Q: What does one-shot HSE06 on r2SCAN+rVV10 orbitals and geometries give for a freestanding anatase (I41/amd) TiO₂ (101) slab with 6 cation layers (2×1 cell, bare faces, 2 dysprosium in place of titanium and 1 oxygen vacancy per 39 Å² cell, dopants in the first cation layer from the surface) (remark: not checked against measurements)?
A: The solution energy (taking up bixbyite Dy2O3 and giving off rutile TiO2) is 0.755 eV per Dy.

Task: estimate the r2SCAN+rVV10 result for a free-standing (101) film of 6 cation layers cut from tetragonal (P42/nmc) ZrO2 (indexed on a 3.6 × 3.6 × 5.2 Å cell, bare, doped with 2 Dy for Zr and 1 O vacancy per 45 Å² cell, dopants in the outermost cation layer) (remark: not checked against measurements).
Answer: Dy solution energy with bixbyite Dy₂O₃ as the Dy source and monoclinic ZrO₂ as the sink -0.638 eV per Dy and doping-induced shift of the dopant-side vacuum level relative to the far-side vacuum level -0.45 eV